Calculated properties

Task: estimate the PBEsol result for PtSn3S6Se2 (space group C2, #5).
Answer: average of the 6 shortest interatomic distances from the Pt site 2.427 angstrom